Simulation summary

cristobalite-type BPO4 (I-4), -1% biaxial strain in the (001) plane by GLLB-SC → calculated minimum direct energy gap 11.69 eV
rhombohedral MgSrS2 (R-3m), uniaxially strained by -1% along [11-20] by PET-MAD-S 1.6 (machine-learned potential) → mean atomic volume 22.1 A^3/atom
Mo2SeTe3 (P3m1), -2.25% biaxial strain in the (0001) plane by PBE+D3(BJ) (remark: doubtful) → strain-induced change in total energy 13.44 meV per atom
orthorhombic Sn14Co3Dy6 (Pmm2) by GGA-PBE → a-axis length 4.494 Å, lattice parameter b 4.534 Å, c-axis length 27.04 Å
rhombohedral NbTaLi2O6 (R3) by AM05 → directionally averaged hole effective mass (harmonic mean) 2.005 m_e
orthorhombic Zr2LaKO6 (Pmma), +0.75% (001) biaxial strain by GGA-PBE → a-axis length 5.884 Å, lattice parameter b 8.399 Å, c-axis length 5.809 Å, crystallographic density Dx 5.280 g/cm^3, average distance from each atom to its closest neighbor 2.194 Å, smallest first-neighbour distance of oxygen 2.066 Å
trigonal Mn2Sb2Te5 (P-3m1), +4.5% shear, axes [1-100] and [0001] by rev-vdW-DF2 → average distance from each atom to its closest neighbor 2.883 Å, smallest first-neighbour distance of manganese 2.817 Å, longest Mn bond length in the first coordination shell 2.932 Å
cubic Mn4Zn3BaO12 (Im-3) by PBE+U → a-axis length 7.505 Å
Ni3AgIn6 (P3m1) by GGA-PBEsol → density of states N(E) averaged over approximately EF ± 0.2 eV 0.255 states/eV per atom
thortveitite-type In2Ge2O7 (C2/m), uniaxially strained by -2% along [010] by GGA-PBEsol → longest In bond length in the first coordination shell 2.223 Å, average lateral strain 0.668 %
tetragonal Al2VTi (P4/mmm) by GGA-PBEsol → crystallographic density Dx 4.293 g/cm^3, average distance from each atom to its closest neighbor 2.708 Å, a-axis length 3.830 Å, c-axis length 4.028 Å, average distance from the Al site to its 12 nearest neighbors 2.756 Å
monoclinic Al2In3N4Sb (Cm) by PET-OMAD-S (machine-learned potential) → minimum optical phonon frequency ω_min at the Γ point (imaginary modes negative) 65.88 cm-1
monoclinic Bi3Sb (Cm) by r2SCAN+D4 → calculated band gap 0.00 eV
hexagonal TiZr2C (P63/mmc), -1.6% (0001) biaxial strain by PET-OMat-S (machine-learned potential) → mean atomic volume 17.1 A^3/atom
ZrI4 (C2/c), -1.5% biaxial strain in the (001) plane by PET-OMAD-S+D3(BJ) (machine-learned potential) → mean atomic volume 34.1 A^3/atom
trigonal ordered Mg0.5Zn0.5Se (P3m1) by r²SCAN → directionally averaged hole effective mass (harmonic mean) 0.410 m_e